Calculated properties

gaseous PH(NEt2), name: (diethylamido)hydridophosphorus by ωB97M-V//ωB97X-D3(BJ) (remark: not checked against measurements) => adiabatic electron affinity EA_ad 0.74 eV
polar orthorhombic ZrO2 (space group Pca2_1) with 6.25% of the cations replaced by Lu and 6.25% by Nb, zero stress, single Zr28Lu2Nb2O64 SQS, lowest-energy unconstrained switching path found, 32 f.u. reversed by HSE06 on r²SCAN+rVV10 geometries (remark: not checked against measurements; its saddle is one of uniform reversal) => ΔEsw (switching barrier) 29.8 meV per formula unit
WOF* → WF* + O* on the Si-terminated tetragonal WSi2(112) surface by harmonic transition-state theory on optB88-vdW//rev-vdW-DF2 (remark: the same calculation in rev-vdW-DF2 missed its lab check on barriers) => log10 of the forward rate coefficient in s⁻¹ at 200 °C 0.3, log10 of the forward rate coefficient in s⁻¹ at 300 °C 2.5, log10 of the forward rate coefficient in s⁻¹ at 400 °C 4.1
amorphous In-Ga-Zn oxide (In:Ga:Zn = 2:2:1), O atom (neighbours Ga at 1.87 Å (which has 4 O), Zn at 2.03 Å (4 O), In at 2.26 Å (6 O), In at 2.61 Å (6 O)), defect-free, quenched sample 8 by DFT-r2SCAN (remark: not checked against measurements; a learned potential made the glass) => initial-state O 1s binding energy relative to the average for oxygen in the defect-free film -0.20 eV
bare Mo(110) substrate, ordered monolayer of the thiol C11H22S (R-SH → RS* + ½ H2, R = undec-10-enyl) by r²SCAN+rVV10 on rev-vdW-DF2 geometries (remark: this kind of calculation missed its lab check) => packing density with the lowest energy per molecule among 3.58, 4.09 and 4.77 4.09 molecules/nm²
CH3N on the mixed aluminum/iridium-terminated IrAl (110) surface by rev-vdW-DF2 => d_min(N–Al), adsorbate N to surface Al 1.85 Å, d_min(N–Ir), adsorbate N to surface Ir 2.12 Å, carbon–hydrogen bond length in the adsorbate 1.10 Å, carbon–nitrogen bond length in the adsorbate 1.46 Å
0°-aligned HfS2-on-ZrS2 heterobilayer shifting laterally from AbC AbC to AbC BcA registry, site order bottom to top, uppercase = anion, coherently strained layers by DFT (LDA) (remark: not checked against measurements) => a-axis lattice constant 3.585 Å, change in the vacuum-to-vacuum electric potential difference, top minus bottom -25.9 mV, switchable P_2D (half the absolute change in vertical dipole per area) 0.115 pC/m, sliding barrier (out of AbC AbC stacking) 39.62 meV per unit cell, sliding barrier per area (out of AbC AbC stacking) 3.560 meV/Å², sliding barrier (out of AbC BcA stacking) 0.67 meV per unit cell
fluorinated monoclinic HfO2(-111) surface (18.3 F/nm²), Hf atom (bonded to 4 N, and to 2 F of the surface) of intact adsorbed Hf(NMe2)4, adsorbate coverage of 0.76 per nm² by r²SCAN ΔSCF on r²SCAN+rVV10 geometries (remark: its lab check passed, but had no case like this; the surface is metastable, as it has a lower form; a bond of the surface opens; less sure for a transition metal in a compound) => Hf 4f7/2 CLS relative to the substrate component -0.71 eV, initial-state contribution to the Hf 4f7/2 core-level shift relative to the substrate peak -0.74 eV, relaxation contribution to the Hf 4f7/2 chemical shift with respect to the substrate peak 0.03 eV
dissociation of adsorbed SiH2F into adsorbed SiHF and H on Ru(0001) by harmonic transition-state theory on RPBE//rev-vdW-DF2 (remark: a bond is so stretched that an adsorbate may be little more than its pieces) => log10(k_rev/s⁻¹) at 300 °C, per site at unit coverages 11.6
freestanding (100)-oriented ZrO2 thin film 2 cation layers thick, cut from the ferroelectric orthorhombic Pca2_1 phase, polar c axis, 2 O replaced with F (2 F per O) on each face of a 26 Å² surface cell by r²SCAN+rVV10 (remark: not checked against measurements) => ⟨d(F–cation)⟩ for surface F bound to 1 cation 1.90 Å, average partial charge (Bader) on surface F attached to 1 cation -0.66 e, average bond length d_avg of surface F coordinated to 2 metal atoms 2.11 Å, average Bader charge of 2-fold coordinated surface F -0.74 e, average bond length d_avg of surface O coordinated to 3 metal atoms 2.12 Å, average Bader charge of 3-fold coordinated surface O -1.33 e
GaEt3 adsorbed on TiN(111), with a full layer of O in the places of the next N, and H on one O in three, coverage 1.08 × 10¹⁴ cm⁻², molecular state by rev-vdW-DF2 (remark: not checked against measurements; an idealized termination) => energy of adsorption, negative when adsorption is favorable -0.98 eV
H-occupied O vacancy in amorphous Ga-Zn oxide with Ga:Zn = 5:1, q = 0, H–Zn = 1.73 Å, H–Ga = 1.81 Å, nearest O at 2.55 Å from H by DFT-r2SCAN (remark: a learned potential made the glass) => H Bader charge -0.40 e
splitting of the germanium–oxygen bond of GeF3-OSiH3, a cluster mimicking the oxide formed from SiGe, by a water molecule in aqueous solution, microsolvated by 3 additional waters, in pure water, associative channel, not the lowest located by r²SCAN-D4/SMD//B3LYP-D4 (remark: this method missed its lab check; rough, as a constrained structure stands in for a saddle) => maximum Gibbs energy rise from the reactants or any minimum to a later transition state at 25 °C 46.9 kJ mol⁻¹
a-InGaZnO (In:Ga:Zn = 10:1:1), O atom (bonded to 3 In at 2.06 to 2.13 Å), quenched, defect-free, sample ID 1 by DFT-r2SCAN (remark: such values missed their lab check; a learned potential made the glass) => ¹⁷O quadrupole coupling C_Q (eQV_zz/h) 4.36 MHz, asymmetry parameter η of the electric field gradient tensor 0.35
BN (space group F-43m), interstitial H, charge -1, C3v symmetry, atom: the defect's H, with 1 B as neighbours by DFT-r2SCAN => highest single-atom vibrational wavenumber with all other atoms frozen 2584 cm^-1, Einstein wavenumber along the intermediate principal axis (all other atoms fixed) 1880 cm^-1, Einstein wavenumber along the softest principal axis (all other atoms fixed) 1869 cm^-1
the gas-phase dissociative ionization e⁻ + TeHPh → TePh + H⁺ + 2 e⁻ by B2GP-PLYP-D3(BJ)//ωB97X-D3(BJ) (remark: not checked against measurements) => thermochemical threshold Eth(0 K) 16.14 eV